Computed values

## low-cristobalite SiO2(101) (single-silanol coverage: 4.9 nm⁻²), band of the Si-O stretch of OH bonded to Si (mixed with the bend of OH bonded to Si; motion of the slab's own bonds; 7 modes per cell) at the reacting site before the step O-SiMe3* + Al2Me6 → O-Al2Me5* + SiMe4 (earlier: SiMe3(NMe2) binds at O-H and loses NMe2 as HNMe2), 1.6 nm² cell
rev-vdW-DF2 results
remark: such values missed their lab check in r2SCAN+rVV10
harmonic wavenumber (intensity-weighted mean): 896 cm-1